First-principles data

With HSE06, we obtain for a (101)-oriented tetragonal Ir3Ge surface (I4/mcm) (4.4 Å thick film) a computed band gap of 0.00 eV.